Computed values

PET-OMat-S (machine-learned potential) gives LaCeBr6 (P-6, No. 174) ([11-20] axis strained uniaxially by -2%) an E_strain of 0.822 meV/atom and an axial stress under uniaxial loading (tensile positive) of -0.434 GPa.
DFT-PBE predicts that ZrMoN2 (R-3m) (+1.5% biaxial strain in the (10-10) plane) (remark: doubtful) has an E_strain of 5.752 meV/atom.